DFT results

gas-phase ligand exchange Co(Me-amd)2 + SiH2Cl2 → Co(Me-amd)Cl + SiH2ClN(C(CH3)(NCH3))(CH3), Me-amd: N,N'-dimethylacetamidinate
functional: ωB97X-D3(BJ)
d(Co–Cl) of the new bond in the first product: 2.15 Å
BO_Mayer(Co–Cl) of the new bond in product 1: 1.01
Hirshfeld partial charge on the Co atom of the first product: 0.39 e
length of the newly formed Si–N bond in the second product: 1.79 Å
Si-N Mayer BO (bond formed, product 2): 1.37
Hirshfeld charge on Si in the second product: 0.33 e

reactant complex of the gas-phase protolysis Co(tmeda)Cl2 + HN(CH3)2 → Co(N(CH3)2)(tmeda)Cl + HCl, quartet; tmeda: tetramethylethylenediamine
functional: ωB97X-D3(BJ)
cobalt–chlorine distance for the bond that the reaction cleaves: 2.32 Å
cobalt-chlorine bond order from Mayer analysis for the bond that the reaction breaks: 0.71
hydrogen–nitrogen distance for the bond that the reaction cleaves: 1.02 Å
hydrogen-nitrogen bond order from Mayer analysis for the bond that the reaction breaks: 0.94
Co–N separation for the bond created by the reaction: 2.18 Å
Mayer bond order (MBO) of the Co–N bond created during the reaction: 0.38